DFT results

compound	system	theory	remark	result
gas-phase dissociation Sb(OMe)3 → Sb(OMe)2 + OCH3	-	CCSD(T)//ωB97X-D3(BJ)	not checked against measurements	bond dissociation energy D_0 3.36 eV
low-density amorphous InGaZnO4 (4.75 g/cm³)	O atom (neighbours Ga at 1.85 Å (which has 4 O), In at 2.13 Å (5 O), In at 2.14 Å (5 O)), quenched sample no. 1, free of defects, convolved with a 1 eV broadening function, energies calibrated on the observed peak of ZnO	r2SCAN with a full core hole	not checked against measurements; a learned potential made the glass	O K-edge σ_abs at peak 1 of 3 0.91 Mb; peak absorption cross section at the oxygen K edge (2nd peak out of 3) 0.97 Mb; O K-edge XANES intensity at the top of peak 3 of 3 (as a cross section) 0.60 Mb
the gas-phase reaction TeH(OtBu) → TeH(OH) + Me2C=CH2	-	ωB97M(2)//PBE0-D3(BJ)	not checked against measurements	enthalpy of activation at 298 K (one step) 224.8 kJ/mol
sinoite (Si2N2O)	Na interstitial defect, at the lowest point of the migration energy curve	PBEsol	not checked against measurements	minimum principal component of the elastic dipole tensor, charge state +1, Fermi level at the valence band maximum (positive for expansion) -1.7 eV; intermediate principal double-force moment of the defect (elastic dipole, positive = expansive), charge +1, Fermi level at the top of the valence band -1.6 eV; P_max(q = +1, EF = E_VBM), largest eigenvalue of the elastic dipole tensor (positive = expansion) 1.2 eV
defect complex of an oxygen vacancy and an added hydrogen atom near the a-Al2O3/a-InGaZn4O7 heterointerface	6.4 angstroms inside the InGaZn4O7 (amorphous) from interface 1	HISS	one site in one model; a metastable level in HSE06; the passivant doesn't stay bonded at the defect; includes a wider rearrangement of the stack; the same calculation in HSE06 missed its lab check	defect level (+2/+1) above EV of a-InGaZn4O7 2.10 eV
bare Mo(110)	ordered monolayer of the alkyne C14H26 (R-C≡CH → RCC* + ½ H2, R = dodecyl), 4.77 molecules per nm², 1 per cell	r2SCAN+rVV10 on rev-vdW-DF2 geometries	not checked against measurements	monolayer formation energy per molecule from the uncoated substrate and the vapor (negative values favorable) -4.57 eV; work function of the bare surface 4.76 eV
the gas-phase dissociation CMe2⁻ → CMe + CH3⁻	-	ωB97M-V//ωB97X-D3(BJ)	not checked against measurements	dissociation energy at 0 K 3.71 eV
amorphous Si3N4 with surface densities of 4.3 NH2 and 4.3 NH per nm²	reaction N-H* + Ru(EtCp)2 → N-Ru(EtCp)* + EtCpH (Ru(EtCp)2 = bis(ethylcyclopentadienyl)ruthenium) at a full inhibitor layer of pivalic acid (bound by tBuCOOH + NH2* → C5H9O2* + NH3; 3.4 per nm²), less one molecule per cell,, A = 1.16 nm² per cell	ωB97M-V//r2SCAN+rVV10	not checked against measurements; a higher saddle may lie on the way; its edge-sharing tetrahedra may be unusually reactive; one patch of a glass that a learned potential made; the slab has a lower form	ΔE‡ relative to the separated reactants 3.41 eV; reaction barrier from the adsorbed state 4.43 eV; ETS(inhibited) − ETS(uninhibited), each at its best site 1.42 eV